DFT results

crystal, space group, case, method, result
hexagonal ScV2B6, P6/mmm, ordered P6/mmm structure with 42% unlike-atom pairs, PET-OMat-S (machine-learned potential), shear modulus (Hill average) 227.3 GPa; Young's modulus (Hill average) 516.8 GPa; elastic constant C11 600.2 GPa; elastic constant C12 82.04 GPa; elastic constant C13 101.2 GPa; elastic constant C33 397.1 GPa
monoclinic Pb7STe6, C2/m, -, SevenNet-0 (machine-learned potential), energy of formation -0.4 eV/atom
monoclinic Cu2HgSiSeTe3, Cm, (100) in-plane biaxial strain of +3%, HSE03, calculated smallest direct gap 0.406 eV
rhombohedral fluorine, R-3m, at 2 GPa, DD-RSH-CAM, calculated smallest direct gap 12.98 eV